Calculated properties

GdSeI (Pmmn, No. 59) | r2SCAN+rVV10 | net moment: 0.00 μB per atom